Computed values

the CI₂ + Br⁻ channel of DEA to gaseous CBrI₂ was studied in r2SCAN-D4//ωB97X-D3(BJ) (remark: not checked against measurements), where its thermodynamic threshold energy at 0 K equals -0.76 eV.
Within r2SCAN-D4//ωB97X-D3(BJ), the RhH₂ + F⁻ channel of DEA to gaseous RhH₂F (remark: not checked against measurements; a species has a lower, rearranged form) is found to have a thermodynamic threshold energy at 0 K of 0.52 eV.